Simulation summary

H_i near a-Al2O3 on β-Ga2O3(-201), 0.2 Å into the β-Ga2O3 from interface 1, bonded to 1 O at charge +1, bonded to 3 Al at charge -1 by DFT-r2SCAN (remark: one site in one model; one charge is only metastable; includes a wider rearrangement of the stack; not converged with the cell's size; the same calculation in HSE06 missed its lab check) → (+1/0) charge transition level above the VBM of β-Ga2O3 4.76 eV, (+1/-1) charge transition level above the VBM of β-Ga2O3 3.38 eV